Within PBEsol+DMFT, a sheet of NiSe$_2$ (No. 164) (3L) is found to have a largest screened d-shell local moment in the paramagnetic phase of 0.102 Bohr magnetons, a maximum instantaneous local moment of a d shell of 1.089 Bohr magnetons and a quasiparticle mass enhancement factor m*/m$_b$ of 1.142. Y substituting for Sc (site 3 of 5) in Sc5Cu5O13 (P1) (20% Y) was studied in LDA (remark: doubtful), where its net μ$_{spin}$ per cell equals 0.118 Bohr magnetons and its largest atomic spin magnetic moment equals 0.054 Bohr magnetons. Within HSE12, Ir substituting for Mg (site 1 of 2) in Mg2SiO4 (P-3m1) (1 in 12) (remark: doubtful) is found to have a calculated largest E$_g$ near the Fermi energy of 2.744 eV. In the lab, undoped Mg2SiO4 (forsterite, Pnma) shows a band gap of 7.8 eV. $\mathrm{Si_{Bi}}$ in NiBiF$_5$ (No. 15) (substitution level 1/4) was studied in HSE (remark: not the ground state), where its substitutional energy equals 0.02 eV. Within HISS, MgCu$_2$Zn$_6$ (No. 12) is found to have a D(E) averaged from about 0.4 eV below to about 0.4 eV above E$_F$ of 0.204 states/eV per atom. Within BLYP, Y$_5$Ge$_3$ (No. 193) is found to have a D(E) averaged from about 0.4 eV below to about 0.4 eV above E$_F$ of 0.647 states/eV per atom. Within GGA-PBEsol, the (010) facet of Sc$_2$ZrCoCu$_2$Al$_3$ (No. 38) (d$_{slab}$ = 22.6 Å) is found to have a γ$_{surf}$ of 1.67 J/m2. $\mathrm{V_{Pd}}$[0] (site 4 of 4) in Pd$_9$Ni$_2$Te (No. 123) (24-site supercell, all Δμ = 0 relative to the elemental phases) was studied in GGA-PBEsol, where its ΔE$_f$ equals 0.92 eV. Sn substituting for Si in FeSi (Pm-3m) (1 in 16) was studied in HSE, where its substitutional energy equals 3.48 eV. Within GGA-PBEsol, the (010) facet of TaSiC$_2$ (No. 8) (d$_{slab}$ = 6.5 Å) (remark: doubtful) is found to have a D(E) averaged from about 0.2 eV below to about 0.2 eV above E$_F$ of 0.173 states/eV per atom. $\mathrm{Mg_{Cd}}$ (3-fold site) in NaCd$_4$As$_3$ (No. 166) (substitution level 1/16) was studied in HSE, where its D(E) averaged from about 0.4 eV below to about 0.4 eV above E$_F$ equals 0.033 states/eV per atom. Within PET-OMat-S (machine-learned potential), MoCr$_8$ (No. 139) is found to have a C$_{44}$ of 93.00 GPa, a Poisson's ratio from the Hill-averaged bulk and shear moduli of 0.270, a longitudinal sound velocity v$_l$ (polycrystalline) of 6.765 km s⁻¹, a polycrystalline transverse sound velocity of 3.799 km s⁻¹ and a Debye temperature (elastic) of 548.4 K. Within EV93, PtTeSe$_4$ (No. 12) is found to have a calculated band gap E$_g$ of 0.00 eV. $\mathrm{V_{Ga}}$[0] (6-fold site) in Ni$_6$ZnGa$_8$ (No. 148) (30-atom host supercell) was studied in HSE, where its D(E) averaged from about 0.4 eV below to about 0.4 eV above E$_F$ equals 0.293 states/eV per atom. The (11$\bar{2}$0) facet of CoNiCu$_2$ (No. 166) (d$_{slab}$ = 3.7 Å) was studied in optB88-vdW, where its D(E) averaged from about 0.2 eV below to about 0.2 eV above E$_F$ equals 0.960 states/eV per atom, its spin polarization around the Fermi energy equals -61.68 % and its largest atomic spin magnetic moment equals 1.855 Bohr magnetons. Within r²SCAN, $\mathrm{V_{Al}}$[0] in cubic Laves phase ScAl$_2$ (24-atom host supercell) is found to have a D(E) averaged from about 0.4 eV below to about 0.4 eV above E$_F$ of 0.643 states/eV per atom. La$_3$YIn$_4$ (No. 123) was studied in GGA-PBEsol, where its D(E) averaged from about 0.4 eV below to about 0.4 eV above E$_F$ equals 0.716 states/eV per atom. A neutral Ga-on-In antisite in InGaSe3 (C2/m) (30-atom cell) was studied in HSE06+D3(BJ), where its calculated largest E$_g$ near the Fermi energy equals 1.460 eV and its calculated HOMO-LUMO energy gap ΔE$_{HL}$ equals 1.460 eV. The (11$\bar{2}$0) facet of NiPtBi$_2$ (No. 164) (d$_{slab}$ = 10.7 Å) was studied in r²SCAN+rVV10, where its D(E) averaged from about 0.2 eV below to about 0.2 eV above E$_F$ equals 0.547 states/eV per atom. Within r²SCAN+rVV10, $\mathrm{V_{O}}$[0] (site 11 of 12) in PbBi$_3$Fe$_3$TiO$_{12}$ (No. 1) (40-site supercell, all Δμ = 0 relative to the elemental phases) (remark: not the ground state) is found to have a ΔE$_f$ of 3.77 eV. Within LDA, $\mathrm{Sb_{Te}}$[0] (3-fold site) in a sheet of ordered BiSbSe$_{1.5}$Te$_{1.5}$ (20-atom host supercell) (remark: doubtful) is found to have an electron work function of 5.29 eV. The (11-20) surface of BaSrPtGe (R3m) (4.4 Å film) was studied in r²SCAN (remark: doubtful), where its D(E) averaged from about 0.2 eV below to about 0.2 eV above E$_F$ equals 1.046 states/eV per atom. A sheet of HfZrS2Te2 was studied in GGA-PBEsol, where its electron work function equals 5.05 eV. ordered RbTl$_2$Ta$_{0.5}$Nb$_{0.5}$Se$_4$ (No. 111) was studied in LDA, where its E$_{form}$ equals -0.69 eV per atom.